Calculated properties

formula; space group; method; remark; net magnetic moment μ [μ_B/atom]
BeSi₄O₉; C2; DFT (r2SCAN); -; 0.0
Co3Ni4ZnGa4; P-3m1; DFT (r2SCAN); the magnetic order is undecided; 0.0
Ba8Bi8HCl39; P2; HSEsol; -; 0.0
Fe8Ga; I4/mmm; DFT (r2SCAN); -; 2.3
Ba2TaAs3; Cmcm; r2SCAN+rVV10; -; 0.0
ErMo₁₅C₈; P1; DFT-PBEsol; 4f moments left out; 0.0
ScTiO₃; R3̄; r2SCAN+U; -; 0.0
ZrFeSb; F4̄3m; DFT (r2SCAN); -; 0.3
NaCa5Cr4Si5O20(AsO4); I-4c2; r2SCAN+U; -; 0.0
CaV₂O₆·4H₂O; P1̄; DFT (r2SCAN); -; 0.0
Sr₂Bi₂O₇; Imma; DFT-PBEsol; -; 0.0
DyRuSiB; P2₁2₁2₁; DFT (r2SCAN); 4f moments left out; 0.0
CuIn₄Nb₅O₂₀; P2/c; DFT (r2SCAN); -; 0.0
HfZrAs; I4/mmm; DFT (r2SCAN); -; 0.0
CrNb₅AsTe₇; Pm; DFT (r2SCAN); the magnetic order is undecided; 0.0
Ge₂Si₁₇; R3; hybrid DFT (HSE06); -; 0.0